{"formula": "TiTaSi4", "sg": "Cm", "xc": "PET-MAD-S 1.6 (machine-learned potential)", "average volume per atom [Å3/atom]": 16}
{"formula": "ZrAgIn2", "sg": "P4/mmm", "xc": "HSE06 hybrid DFT", "average volume per atom [Å3/atom]": 21}